1. Cu4SnP10 (R3m), Cu vacancy, site 9b at 0.16 0.84 0.21, in the growth that favours it most: r²SCAN with HSE06 band edges formation energy with Fermi level in mid gap 0.90 eV
2. Y6PdBr10 (P-1, no. 2), Se_Br, Wyckoff position 2i (0.45, 0.82, 0.09), at the chemical potential limit that most favours the defect: r²SCAN+rVV10 with HSE06 band edges (remark: further charges may be stable) formation energy with Fermi level in mid gap 0.18 eV
3. Sr5Mo2N7 (P-1, no. 2), (111)-oriented surface, Sr-terminated, with Sr and N beneath, from the bulk band edges: r2SCAN (remark: The ionisation energy lies outside the usual range, so it may be wrong) ionization potential 1.61 eV
4. huntite-type terbium iron borate, (11-23)-oriented surface, O-terminated, with 2 O beneath, from the bulk band edges: r²SCAN+U (remark: 4f levels left out) ionization potential 7.01 eV
5. RbIn5S8 (C2/m, no. 12), In_Rb, under the most favorable growth conditions for the defect: r²SCAN with HSE06 band edges (remark: further charges may be stable) formation energy with Fermi level at valence band top (charge +2) -2.42 eV, formation energy with Fermi level at valence band top (charge +1) -0.63 eV, formation energy with Fermi level at valence band top (charge 0) 0.40 eV
6. rutile germanium dioxide, nearest-neighbor V_Ge–As_Ge pair: HSE06 (remark: As_Ge–v_Ge can rearrange into a lower defect; v_Ge(-4) may not be converged; v_Ge can rearrange into a lower defect) binding energy (positive if they attract) (As_Ge(+1) + v_Ge(-4) → As_Ge–v_Ge(-3)) 1.88 eV
7. Ba2ZnBi2 (Ibam, no. 72), Bi_Zn: HSE06 transition level above valence band (+1/-1) 0.24 eV, transition level below conduction band (+1/-1) 0.31 eV
8. Ba3(VO)2(PO4)4 (P-1, no. 2), K_Ba, 2i site at (0.42, 0.79, 0.41), in equilibrium with the host's decomposition products: r²SCAN with HSE06 band edges (remark: further charges may be stable) formation energy with Fermi level in mid gap 1.00 eV
9. Rb3TlO2 (Pmmn, no. 59): r²SCAN+rVV10 formation energy -1.14 eV per atom
10. BaVO2(SeO3)F (Pbca, no. 61), (100)-oriented surface, O-terminated, with V beneath: r2SCAN calculated gap at face 3.34 eV
11. Cs2KMoF6 (Fm-3m, no. 225), (110)-oriented surface, terminated by 2 F, with Cs2KMoF2 beneath: r²SCAN+U moment within spheres of topmost atoms (Mo) 1.70 μB
12. MnPt3Se8 (R-3m, no. 166): r²SCAN+rVV10 energy above hull 28 meV/atom, cohesive energy 4.10 eV/atom, density 7.83 g/cm³, formation energy with spin-orbit coupling -0.469 eV/atom
13. CuMgO2 (Cmme, no. 67), (221)-oriented surface, terminated by a half-occupied layer of O, with a half-occupied layer of Cu, a half-occupied layer of O and Mg2O2 beneath: r2SCAN moment within spheres of topmost atoms (Cu) 0.41 μB
14. monoclinic HfO2 (P21/c), La on Hf's site next to interstitial Li: HSE06 (remark: some electrons of La_Hf–Li_i(-1) may be the host's own) binding energy (positive if they attract) (La_Hf(-1) + Li_i(0) → La_Hf–Li_i(-1)) 0.20 eV
15. Cs2LiScCl6 (R-3m), interstitial Cl: r²SCAN+rVV10 with HSE06 band edges emission width at 300 K (electron capture at charge 0) 0.66 eV
16. KNaCuSi4O10 (P-1, no. 2), (001)-oriented surface, terminated by 2 O, with NaCu beneath, from the bulk band edges: r2SCAN electron affinity 4.56 eV
17. θ-Al2O3 (C2/m), O vacancy, site 4i at 0.16 0 0.61, in the growth that favours it most: r²SCAN with HSE06 band edges (remark: further charges may be stable) formation energy with Fermi level at valence band top (charge +2) -5.34 eV, formation energy with Fermi level at valence band top (charge +1) -1.80 eV, formation energy with Fermi level at valence band top (charge 0) 1.62 eV
18. Cr3RhN (Pm-3m, no. 221), (111)-oriented surface, Cr3Rh-terminated, with N beneath and, on the other side, N-terminated, with Cr3Rh beneath: r2SCAN mean surface energy 2.20 J/m², mean tensile surface stress averaged over directions 1.3 N/m
19. Pt3Ge0.25Ga0.75 (I4/mcm), random alloy: r2SCAN volume 15.0 Å³ per atom
20. BaSb2Se4 (P21/c, no. 14), Sb_Se, on the 4e position, fractional coordinates 0.4, 0.08, 0.4: r²SCAN+rVV10 with HSE06 band edges (remark: further charges may be stable) zero phonon line (electron capture at charge 0) 1.08 eV, relaxation energy (electron capture at charge 0) 0.32 eV, mean phonon energy (electron capture at charge 0) 17 meV, lower bound on the Huang Rhys factor (electron capture at charge 0) 18.8, classical barrier to nonradiative capture (electron capture at charge 0) 0.45 eV, emission peak if radiative (electron capture at charge 0) 0.76 eV
21. Mg9Si5 (P63/m, no. 176), (10-10)-oriented surface, terminated by a half-occupied layer of Si, with 3 Mg beneath: r2SCAN surface energy 1.10 J/m²
22. V3Mo3Sb2 (R32), (10-11) surface, ending in V over VMoSb: r2SCAN work function 3.57 eV
23. SnGe2Si (I-42d), (110) surface, ending in Ge over SnSi, from the bulk band edges: r2SCAN ionization potential 4.70 eV
24. Na3Sn2ClF6 (R-3c, no. 167), V_F: DD-RSH-CAM transition level above valence band (+1/0) 4.44 eV, transition level below conduction band (+1/0) 1.40 eV, transition level above valence band (0/-1) 4.75 eV, transition level below conduction band (0/-1) 1.09 eV